Calculations on the Ca4ScZn5 (100) surface in P4/mmm (terminated by 3 Zn (out of 5 Zn), with Ca4Sc beneath) with r²SCAN yield a work function φ of 3.8 eV.

With r2SCAN+U, we obtain for the SrHfVO5 (100) surface in C2/c (O-terminated, with O and SrHfVO beneath) a site-projected magnetic moment of the outermost V atoms of 0.68 μ_B.

Calculations on the Y4RhZn2Al (01-12) surface in R-3m (Zn-terminated, with Y beneath) with r²SCAN yield an out-of-plane displacement of outer zinc atoms (positive away from the slab centre) of -0.26 Å.

Calculations on the (101) surface of Mn2Au in I4/mmm (ending in Mn over Au) with r²SCAN yield a site-projected magnetic moment of the outermost Mn atoms of 4.29 μ_B.

Calculations on the (011) surface of ZnWO4 in P2/c (ending in O over Zn) with r²SCAN yield an out-of-plane displacement of outer oxygen atoms (positive away from the slab centre) of -0.05 Å.

Calculations on a randomly substituted solid solution of Ti5Ge2.25Si0.75 in P63/mcm with r²SCAN yield a formation enthalpy of -0.8 eV atom⁻¹.

Calculations on SrIn2NpCl8 in P2/m with r2SCAN+rVV10 yield an atomic volume of 27 Å³ per atom.

With HSE, we obtain for the spinel magnesium orthogermanate (111) surface (terminated by a half layer of Mg, with 4 O beneath, from the bulk band edges) an E_vac − E_VBM of 5.7 eV.